{"compound": "rocksalt YN", "space_group": "Fm3̄m", "system": "substitutional Sr impurity at the Y site (SrY), x_Sr = 12.5%", "method": "HSE06", "calculated maximum bandgap in the neighbourhood of the Fermi energy [eV]": 1.134, "calculated gap between the highest occupied and lowest unoccupied levels [eV]": 0.000, "measured": "undoped YN (Fm-3m): band gap = 1.5 eV"}
{"compound": "tetragonal V₄CrMn (110) surface", "space_group": "P4/mmm", "system": "4.1-Å-thick slab", "method": "HSE12s", "calculated Eg [eV]": 0.00}